First-principles data

* Hf(CH3O)3(HCHO) + HF abstraction channel of the gas-phase F + Hf(CH3O)4 reaction: ωB97M-V//ωB97X-D3(BJ) (remark: this method missed its lab check on transition metals' reaction enthalpies) H(products) − H(reactants) at 298 K -168.4 kJ mol⁻¹, free enthalpy of reaction Δ_rG at 100 °C and 1 bar -188.2 kJ mol⁻¹, free enthalpy of reaction Δ_rG at 200 °C and 1 bar -193.9 kJ mol⁻¹, free enthalpy of reaction Δ_rG at 300 °C and 1 bar -199.8 kJ mol⁻¹, free enthalpy of reaction Δ_rG at 400 °C and 1 bar -205.9 kJ mol⁻¹
* gas-phase ligand-exchange reaction NbH2Cl3 + BH3 → NbH3Cl2 + BH2Cl: PBE0-D3(BJ)//ωB97X-D3(BJ) (remark: not checked against measurements) H(products) − H(reactants) at 298 K 28.2 kJ mol⁻¹
* homogeneous gas-phase protolytic reaction between InF2I and HI producing InFI2 and HF: ωB97M-V//ωB97X-D3(BJ) H(products) − H(reactants) at 298 K -82.4 kJ mol⁻¹, free enthalpy of reaction Δ_rG at 100 °C and 1 bar -79.2 kJ mol⁻¹, free enthalpy of reaction Δ_rG at 200 °C and 1 bar -78.2 kJ mol⁻¹, free enthalpy of reaction Δ_rG at 300 °C and 1 bar -77.1 kJ mol⁻¹, free enthalpy of reaction Δ_rG at 400 °C and 1 bar -76.0 kJ mol⁻¹
* the gas-phase protolysis WO2Cl2 + HN(CH3)2 → WO2(N(CH3)2)Cl + HCl: PBE0-D3(BJ)//ωB97X-D3(BJ) (remark: the same calculation in ωB97M-V missed its lab check on transition metals' reaction enthalpies) H(products) − H(reactants) at 298 K 8.0 kJ mol⁻¹
* gas-phase oxidative addition of SiH2Cl2 to CoH(PF3)3 to form CoH2(SiHCl2)(PF3)3: PBE0-D3(BJ)//ωB97X-D3(BJ) (remark: the same calculation in ωB97M-V missed its lab check on transition metals' reaction enthalpies) H(products) − H(reactants) at 298 K -136.1 kJ mol⁻¹
* gas-phase ligand exchange Nb((CH3)3CN)(N(CH3)2)3 + BCl3 → Nb((CH3)3CN)(N(CH3)2)2Cl + BCl2N(CH3)2: ωB97M-V//ωB97X-D3(BJ) (remark: not checked against measurements) H(products) − H(reactants) at 298 K -166.2 kJ mol⁻¹, free enthalpy of reaction Δ_rG at 100 °C and 1 bar -171.3 kJ mol⁻¹, free enthalpy of reaction Δ_rG at 200 °C and 1 bar -172.6 kJ mol⁻¹, free enthalpy of reaction Δ_rG at 300 °C and 1 bar -173.9 kJ mol⁻¹, free enthalpy of reaction Δ_rG at 400 °C and 1 bar -175.1 kJ mol⁻¹
* gas-phase ligand-exchange reaction BBr3 + SiCl(CH3)3 → BBr2Cl + SiBr(CH3)3: PBE0-D3(BJ)//ωB97X-D3(BJ) (remark: not checked against measurements) H(products) − H(reactants) at 298 K -8.2 kJ mol⁻¹
* gas-phase addition of N2H4 to W((CH3)3CN)2(N(CH3)2)2 giving W((CH3)3CNH)((CH3)3CN)(N(CH3)2)2(NH2NH): PW6B95-D3(BJ)//ωB97X-D3(BJ) (remark: not checked against measurements) H(products) − H(reactants) at 298 K -9.3 kJ mol⁻¹